Task: estimate the SevenNet-l3i5 (machine-learned potential) result for Al2 As1 In1 Sb2 (P3m1).
Answer: elastic stiffness constant C44 16.13 GPa

Task: estimate the DFT-PBE result for Fe6Co5Ni (Pmmm) (+0.8% uniaxial strain along [010]).
Answer: magnetization M 2.18 Bohr magnetons per atom

Task: estimate the SCAN result for Al1 Ga1 Se3 (R32).
Answer: calculated direct band gap 0.665 eV

Q: What does DFT-PBEsol give for K2PdF6 (Fm-3m)?
A: The B0 is 20 GPa.

Task: estimate the GW (G0W0@PBE) result for SnPt2S6 (P-31m) (+2% biaxial strain in the (0001) plane).
Answer: calculated direct band gap 1.385 eV

Task: estimate the DFT-PBE result for Ge1 Si2 (C2/m) (ε_biax = -4.5% in the (001) plane, all other strains zero).
Answer: calculated energy band gap 0.00 eV

Task: estimate the DFT (LDA) result for V4CN3 (Cmmm).
Answer: B0 345 GPa

Task: estimate the DFT-r2SCAN result for N6 Ni1 Sc5 (P-3m1).
Answer: magnetization M 0.08 Bohr magnetons per atom

Q: What does DFT-r2SCAN give for Cu2 Hf1 O4 V1 (P4/mmm) (at a pressure of 16 GPa)?
A: The magnetization M is 0.32 Bohr magnetons per atom.

Task: estimate the PW91 result for rubidium magnesium fluoride (Pm-3m) (constrained to the CsMgF3 lattice).
Answer: calculated direct band gap 6.743 eV

Q: What does DFT-r2SCAN give for Sn1 Th2 (I4/mcm)?
A: The mass density is 10.29 g cm⁻³, the average nearest-neighbor distance ⟨dNN⟩ is 3.259 Å, the unit-cell edge length a is 7.727 Å, the lattice parameter c is 6.297 Å and the mean distance between the tin site and the 10 closest atoms is 3.281 Å.

Task: estimate the SevenNet-0 (machine-learned potential) result for Li2NbOsO6 (R3) (-0.8% biaxial strain in the (0001) plane).
Answer: volume 10.6 Å^3/atom

Task: estimate the DFT-PBEsol result for ZnHfF6 (Fm-3m) (-1.2% biaxial strain in the (110) plane).
Answer: calculated energy band gap 6.05 eV

Task: estimate the DFT-r2SCAN result for Cl1 H1 Li2 (R-3m) (+3% [1-100] uniaxial strain).
Answer: volume 13.3 Å^3/atom

Task: estimate the WC result for La1 O7 Sc1 Si2 (C2) (at a pressure of 8 GPa).
Answer: calculated energy band gap 4.87 eV

Task: estimate the GW (G0W0@LDA) result for YSeH (P-6m2) (+1% biaxial strain in the (0001) plane).
Answer: calculated direct band gap 2.849 eV

Q: What does PET-OMAD-S (machine-learned potential) give for Mg1 O2 Zn1 (P-4m2)?
A: The volume is 11.9 Å^3/atom.

Q: What does PBE+D3(BJ) give for Bi3 In1 S3 Se3 (R3m) ((001) plane strained biaxially by -2%)?
A: The calculated energy band gap is 0.61 eV.

Q: What does DFT-r2SCAN give for RbCdBr3 (Pm-3m)?
A: The calculated direct band gap is 1.894 eV.

Task: estimate the DFT-PBE result for Al1 Bi3 N4 (P-43m) (remark: doubtful: the cell is unstable against strain in DFT).
Answer: elastic stiffness constant C11 112.6 GPa, elastic stiffness constant C12 94.96 GPa and elastic stiffness constant C44 -80.37 GPa

Task: estimate the WC result for manganese selenide (Cmc2_1).
Answer: magnetization M 0.00 Bohr magnetons per atom

Q: What does PET-OMAD-S (machine-learned potential) give for Ge1 N4 Si2 (Pm) ((010) plane strained biaxially by -0.75%)?
A: The energy relative to the unstrained structure is 1.859 meV per atom and the avg. in-plane stress (+ = tension) is -3.599 GPa.

Q: What does HSE06@PBE give for Br5 Cs3 Zn1 (I4/mcm)?
A: The calculated energy band gap is 4.92 eV.

Q: What does LDA (VWN) give for YGaN2 (P3m1)?
A: The calculated energy band gap is 0.93 eV.